Calculated properties

crystal & case & theory & remark & result \\
\hline
intergranular diffusion of Al along the Σ5 (310)[001] symmetrical tilt boundary in fcc Ir & - & RPBE & the same calculation in r2SCAN missed its lab check & activation energy including any defect formation (along [001]) 2.46 eV; activation energy including any defect formation (along [1-30]) 2.08 eV; activation energy in the easiest direction minus the bulk's -1.78 eV; activation energy in the easiest direction minus the bulk's, plus the segregation energy -1.96 eV \\
C diffusion along the Σ19 (331)[1-10] symmetric tilt grain boundary in fcc Cu & - & r²SCAN & this method missed its lab check & activation energy including any defect formation (along [1-10]) 0.39 eV; activation energy including any defect formation (along [11-6]) 1.54 eV; activation energy in the easiest direction minus the bulk's -0.76 eV; activation energy in the easiest direction minus the bulk's, plus the segregation energy -1.71 eV \\
in-plane diffusion of Al in the Σ3 (112)/[1$\bar{1}$0] symmetric tilt GB of BCC Mo & - & r²SCAN & this method missed its lab check & activation energy including any defect formation (along [1-10]) 4.09 eV; activation energy including any defect formation (along [11-1]) 3.86 eV; activation energy in the easiest direction minus the bulk's -0.59 eV; activation energy in the easiest direction minus the bulk's, plus the segregation energy -0.62 eV \\
diffusion of O in the plane of the coincidence interface of Cu(111) with Si-terminated 3C-SiC(111) & matched at 13:9 surface cells, rotated by 13.9°, SiC strained by -1.4% and -1.4% & GGA-PBEsol & the same calculation in r2SCAN missed its lab check; an idealized interface & activation energy including any defect formation (along [-101]) 1.63 eV; activation energy including any defect formation (along [1-21]) 1.63 eV; activation energy in the easiest direction minus the bulk's 1.06 eV; activation energy in the easiest direction minus the bulk's, plus the segregation energy -1.37 eV \\
Mo diffusion in bulk Ru & - & RPBE & the same calculation in r2SCAN missed its lab check & activation energy including any defect formation 4.90 eV \\
Mg diffusing along the Rh(111)/TiN(111) CSL interface (N termination) & matched at 16:13 surface cells, rotated by 13.9°, TiN strained by -0.4% and -0.4% & GGA-PBEsol & the same calculation in r2SCAN missed its lab check; an idealized interface & activation energy including any defect formation (along [-101]) 2.82 eV; activation energy including any defect formation (along [1-21]) 2.82 eV; activation energy in the easiest direction minus the bulk's -1.10 eV; activation energy in the easiest direction minus the bulk's, plus the segregation energy -2.28 eV \\
intergranular diffusion of Cl along the Σ5 (210)[001] symmetrical tilt boundary in fcc Au & - & GGA-PBEsol & the same calculation in r2SCAN missed its lab check; may depend on the cell's width & activation energy including any defect formation (along [1-20]) 0.92 eV; activation energy in the easiest direction minus the bulk's -0.07 eV; activation energy in the easiest direction minus the bulk's, plus the segregation energy -0.96 eV \\
W transport along the Σ9 (221) symmetric [1$\bar{1}$0]-tilt grain boundary in face-centered cubic Rh & - & r²SCAN & this method missed its lab check & activation energy including any defect formation (along [1-10]) 2.56 eV; activation energy including any defect formation (along [11-4]) 2.66 eV; activation energy in the easiest direction minus the bulk's -1.62 eV; activation energy in the easiest direction minus the bulk's, plus the segregation energy -1.78 eV \\
H diffusion along the Ru(0001)/N-terminated TiN(111) coincidence interface & matched at 16:13 surface cells, rotated by 13.9°, TiN strained by 0.3% and 0.3% & RPBE & the same calculation in r2SCAN missed its lab check; an idealized interface & activation energy including any defect formation (along [2-1-10]) 0.63 eV; activation energy including any defect formation (along [01-10]) 0.63 eV; activation energy in the easiest direction minus the bulk's 0.13 eV; activation energy in the easiest direction minus the bulk's, plus the segregation energy 0.16 eV \\
diffusion of Co along the Rh(111)–β-Si$_{3}$N$_{4}$(0001) coincidence boundary & matched at 25:3 surface cells, rotated by 30°, Si3N4 strained by 2% and 2% & r²SCAN & this method missed its lab check; an idealized interface & activation energy including any defect formation (along [-101]) 2.58 eV; activation energy including any defect formation (along [1-21]) 2.58 eV; activation energy in the easiest direction minus the bulk's -0.86 eV; activation energy in the easiest direction minus the bulk's, plus the segregation energy -1.20 eV \\
diffusion of Cl along the Cu(111)–β-Si$_{3}$N$_{4}$(0001) coincidence boundary & matched at 9:1 surface cells, rotated by 0°, Si3N4 strained by -0.3% and -0.3% & RPBE & the same calculation in r2SCAN missed its lab check; an idealized interface & activation energy including any defect formation (along [-101]) 1.49 eV; activation energy including any defect formation (along [1-21]) 1.49 eV \\
Hf diffusion along the coincidence-site-lattice interface between Rh(111) and Al-terminated α-Al$_{2}$O$_{3}$(0001) & matched at 3:1 surface cells, rotated by 30°, Al2O3 strained by -2.2% and -2.2% & GGA-PBEsol & the same calculation in r2SCAN missed its lab check; an idealized interface; the cell's two interfaces act on each other across the thin layer & activation energy including any defect formation (along [-101]) 2.73 eV; activation energy including any defect formation (along [1-21]) 2.73 eV; activation energy in the easiest direction minus the bulk's -1.14 eV; activation energy in the easiest direction minus the bulk's, plus the segregation energy -2.28 eV \\
in-plane diffusion of H in the Σ3 (112)/[1$\bar{1}$0] symmetric tilt GB of BCC Nb & - & RPBE & the same calculation in r2SCAN missed its lab check & activation energy including any defect formation (along [1-10]) 0.16 eV; activation energy including any defect formation (along [11-1]) 0.18 eV; activation energy in the easiest direction minus the bulk's 0.01 eV; activation energy in the easiest direction minus the bulk's, plus the segregation energy 0.04 eV \\